With r2SCAN, we obtain for MgPtIn4 (space group I4/mcm) a volume of 22.1 Å³ per atom.
Calculations on Rh3MgSr3 (space group Cmcm) with r2SCAN yield a volume of 24.7 Å³ per atom.